Computed values

Crystal, Symmetry, Theory, Remark, Result
Rb3KPd2As2, Pm, r²SCAN+rVV10, -, magnetic moment 0.1 Bohr magnetons per atom
TiCrSb, No. 62, r2SCAN, "metallic, and in good metals electrons carry most of the heat", ratio of bulk to shear moduli (K/G) 2.04; longitudinal speed of sound 4.81 km s⁻¹; shear wave velocity 2.62 km s⁻¹; Debye velocity 2.92 km s⁻¹; θ_Debye 330 K; κ_min 0.80 W/m·K